Simulation summary

Within hybrid DFT (HSE06), a complex of an aluminum atom occupying a silicon lattice site and a lanthanum atom occupying a hafnium lattice site in HfSiO4 (I41/amd) (remark: Al_Si–La_Hf can rearrange into a lower defect) is found to have a μ_spin(q = 0) of 0 Bohr magnetons.